Calculated properties

baddeleyite (ZrO₂), Sc_Zr, charge +1, spin 1, about C1 symmetry, nucleus: O with 1 Sc at 2.16 Å and 2 Zr at 2.19 to 2.26 Å, with the most spin
functional: HSE06
remark: a lower, rearranged state exists
smallest-magnitude principal value of the ¹⁷O hyperfine tensor: 39.6 MHz
¹⁷O A-tensor eigenvalue of intermediate magnitude: 39.9 MHz
oxygen-17 hyperfine interaction tensor eigenvalue farthest from zero: -146 MHz
core-polarization contribution to the ¹⁷O isotropic hyperfine coupling constant: 52.5 MHz

ferroelectric orthorhombic HfO₂, V_O-La_Hf, charge 0, spin 1/2, on the O site with 3 Hf at a mean 2.10 Å, about C1 symmetry, nucleus: O with 3 Hf at 2.03 to 2.24 Å, 4.01 Å from the atom with the most spin
functional: HSE06
remark: the electron may be partly the host's own
smallest-magnitude principal value of the ¹⁷O hyperfine tensor: -5.45 MHz
¹⁷O A-tensor eigenvalue of intermediate magnitude: -5.65 MHz
oxygen-17 hyperfine interaction tensor eigenvalue farthest from zero: -11.4 MHz
core-polarization contribution to the ¹⁷O isotropic hyperfine coupling constant: 1.23 MHz

θ-Al₂O₃ (space group C2/m), V_Al-Hf_Al, charge +1, spin 3/2, on the Al site with 4 O at a mean 1.77 Å and the Al site with 4 O at a mean 1.77 Å, about Cs symmetry, nucleus: O with 3 Al at 1.77 to 1.97 Å, 3.81 Å from the atom with the most spin
functional: HSE06
remark: the ground state is unsure
smallest-magnitude principal value of the ¹⁷O hyperfine tensor: -4.43 MHz
¹⁷O A-tensor eigenvalue of intermediate magnitude: -4.57 MHz
oxygen-17 hyperfine interaction tensor eigenvalue farthest from zero: -40.9 MHz
core-polarization contribution to the ¹⁷O isotropic hyperfine coupling constant: 10.1 MHz